* B1 niobium carbide(0 0 1) surface, 8.9 Å thick film: PBEsol workfunction 3.66 eV; vs observed: NbC (Fm-3m): work function = 3.8 eV
* niobium phosphide (NbP) [I4<sub>1</sub>md, tetragonal], (1 1 0) surface plane, 3.5 Å thick film: WC workfunction 4.17 eV
* Ru<sub>2</sub>TaTi(1 1 0) surface [Fm-3m, cubic], 8.8 Å thick film: r2SCAN+rVV10 workfunction 4.72 eV
* NiAuSn2 [P-3m1], (11-20) surface, 4.2 Å film: PBE workfunction 4.22 eV